DFT results

| crystal | space group | system | theory | remark | result |
|---|---|---|---|---|---|
| antiperovskite Fe3RhN | Pm-3m | - | phonons alone in PBEsol, with the spins held in order, at 300 K | - | intrinsic (phonon-limited) resistivity ρ at 300 K 29.04 micro-ohm cm; phonon-limited electron MFP at 300 K 2.9 nm |
| trigonal Cl6MgO4Tb4 | P-3m1, trigonal | temperature: 300 | r²SCAN+rVV10 | - | maximum directional lattice thermal conductivity at 300 K from the Boltzmann transport equation with r2SCAN 15.02 W m-1 K-1; r2SCAN-BTE orientationally averaged lattice thermal conductivity at 300 K in the isotopically pure limit 10.36 W m-1 K-1; relative weight of four-phonon processes in the scattering of heat-conducting phonons at 300 K (r2SCAN Boltzmann transport) 5 %; r2SCAN BTE mean free path Λ50 at 50% thermal conductivity accumulation at 300 K 39.4 nm |
| HfOCl2 | P21/m | - | r²SCAN+rVV10 | - | E_form -2.75 eV atom⁻¹ |
| orthorhombic PdAg4Cd2In2 intermetallic | Fmmm, orthorhombic | - | r²SCAN, for the best-conducting or the mean polarisation | - | lowest plasmon energy ħω_p (highest-conductivity or averaged polarization) 8.45 eV |
| LiMgBe3Al | R3m | - | phonons alone in r²SCAN, at 300 K | - | mean free path of conduction electrons at 300 K with the r2SCAN meta-GGA 24.3 nm |
| rhombohedral Th3In4 intermetallic | R-3, rhombohedral | - | DFT-PBE | - | calculated bandgap 0.00 eV |
| orthorhombic AgC4N3 | Ima2, orthorhombic | - | DFT-r2SCAN | without LO-TO splitting | highest-frequency Γ mode without LO–TO splitting 2304 1/cm |
| cubic Sc2Ir6C (scandium iridium carbide) | Fm-3m, cubic | - | DFT-r2SCAN | - | volume-normalized absorption cross-section of a small spherical particle in water, averaged over λ = 700–1350 nm 5.3 μm² per μm³; volume-normalized absorption cross-section of a small spherical particle in water, averaged over λ = 400–700 nm 7.8 μm² per μm³ |
| trigonal K7Li8Sb3 (potassium lithium antimonide) | P-3m1, trigonal | - | DFT-r2SCAN | - | theoretical density 1.65 g/cm3; E_hull (compound itself excluded from the hull) 24 meV per atom; atomization energy per atom 1.92 eV atom⁻¹; density of states at the Fermi energy 0.29 per eV per atom |
| rhombohedral Li5Pt3Sb3 (lithium platinum antimonide) | R3m, rhombohedral | - | r²SCAN, from the optical spectrum | - | Drude plasma frequency 5.10 eV |
| BaMg2N2 | P-3m1 | - | an optimally tuned hybrid (PBE-based, with a spin-orbit correction) | - | min. direct gap minus Eg (optimally tuned hybrid DFT) 0.34 eV |
| BaY2O4 | Pnma | - | DFT-r2SCAN | - | electronic contribution to the dielectric constant 4.01; lowest zone-centre optical mode frequency 56 1/cm; highest Γ-point phonon frequency including LO–TO splitting 583 1/cm; average frequency ω_avg of the polar lattice vibrations 206 1/cm |
| orthorhombic Cs2Se2Te | Cmc2_1, orthorhombic | - | r²SCAN+rVV10 | - | theoretical density 4.76 g/cm3; atomization energy per atom 2.93 eV atom⁻¹ |
| monoclinic Pb2SnF6 (lead tin fluoride) | P2/c, monoclinic | - | DFT-r2SCAN | without LO-TO splitting | highest-frequency Γ mode without LO–TO splitting 440 1/cm |
| trigonal F2SSc2 | P-3m1, trigonal | wavelength: 633, thickness: 10 | PBEsol, from the optical spectrum | - | Drude plasma frequency 2.80 eV |
| trigonal Ba3CdNb2O9 (barium cadmium niobium oxide) | P-3m1, trigonal | - | DFT-r2SCAN | - | net magnetic moment μ 0.00 μB per atom |